HfCo6Ge6(10-11) (space group P6/mmm, #191), terminated by a half layer of Hf over Ge by r2SCAN → workfunction 4.33 eV
zinc-blende InP (space group F-43m), C on P's site next to Mg on In's site by HSE06 (remark: the host may rearrange around C_P–Mg_In(+2)) → magnetic moment (q = +2) 0 μ_B